When Ga diffusion along the coincidence interface of Rh(111) with Ti-terminated TiN(111) (matched at 16:13 surface cells, rotated by 13.9°, TiN strained by -0.4% and -0.4%) is calculated with r2SCAN (remark: this method missed its lab check; an idealized interface), the relative energy of substitutional Ga, referenced to the most stable Ga state there is 0.00 eV.